According to HSE06, TaTiW2Mo2 (I4/mmm) has an electronic DOS in a window of about ±0.4 eV centered on the Fermi energy of 0.669 states/eV per atom and a formation energy referenced to the P4/mmm phases of TaW₃Mo₂ and TaTi₃Mo₂ of -19.62 meV atom⁻¹.

At the N12 level, Nb₅Ta₂ (I4/mmm, #139) shows an electronic DOS in a window of about ±0.2 eV centered on the Fermi energy of 1.531 states/eV per atom.

According to r2SCAN, a neutral Pb-site vacancy (site 2 of 3) in Sn₃CdPb₃Te₇ (P1, #1) (28-atom supercell, referenced to the pure elements) has a defect formation enthalpy ΔHf of 1.35 eV.

According to HSEsol+SOC, a (010)-oriented surface of ZrGe (zirconium monogermanide) (Cmcm, #63) (20.1 Å thick) (remark: doubtful: it includes the strain energy of another functional's geometry) has a surface energy γ of 1.72 J m-2.

According to HSE06, a (11-20) film of ScAuIn (about 9 Å thick) has a theoretical energy band gap of 0.00 eV.

At the r2SCAN level, Cd₂Pb₄Se₅Te (P3̄m1, #164) shows a formation enthalpy of -0.63 eV/atom.

At the r²SCAN-L level, WTi₄Hf (Cmmm, #65) shows an electronic DOS in a window of about ±0.4 eV centered on the Fermi energy of 1.404 states/eV per atom and a formation energy referenced to the Cmmm phases of Ti₅W and Hf₅W of 0.395 meV atom⁻¹.

According to r2SCAN, the (10-10) surface of MgAu4Zn2Al (R-3m) (5.2 Å film) has a surface energy γ of 0.67 J m-2.